- HF adsorbed on dried amorphous SiO2, with strained, exposed Si and 1.4 free OH per nm², coverage 0.69 per nm², intact: r2SCAN+rVV10 (remark: one small patch, and a learned potential made the glass; the surface is metastable, as it has a lower form) deformation energy of the surface 0.10 eV, deformation energy of the adsorbate 0.04 eV, interaction energy of the deformed adsorbate and surface -0.90 eV, nonlocal dispersion term of the adsorption energy -0.14 eV, zero-point energy change on adsorption 0.08 eV, highest harmonic wavenumber of the adsorbate 3257 cm-1